Computed values

Formula; Space group; Case; Method; Remark; Dipolar hyperfine constant T for ⁴⁷Ti (A∥ = a_iso + 2T) [MHz]
rutile (titanium(IV) oxide); -; substitutional Al impurity at the Ti site complexed with a vacant O site (Al_Ti–Va_O), charge 0, spin 1/2, about C1 symmetry, nucleus: Ti with 6 O at 1.91 to 2.01 Å, 3.54 Å from the atom with the most spin; PBEsol on HSE06 geometries; "hardly checked against measurements for such a metal; the orbital term is left out, and may be large"; -0.55
diamond cubic elemental silicon; -; Ti at a substitutional site (Ti_Si), charge -1, spin 1/2, about D2d symmetry, nucleus: Ti with 4 Si at 2.50 Å, part of the defect and with the most spin; hybrid DFT (HSE06); "transition-metal guests' couplings missed their lab check; sensitive to the k-mesh; the orbital term is left out, and may be large"; 11.2
wurtzite gallium mononitride; P6₃mc; Ti interstitial defect (Tiᵢ), charge +3, spin 1/2, about Cs symmetry, nucleus: Ti with 6 N at 1.83 to 2.68 Å and 5 Ga at 2.46 to 2.58 Å, part of the defect and with the most spin; PBEsol on HSE06 geometries; "transition-metal guests' couplings missed their lab check; the orbital term is left out, and may be large"; 12.5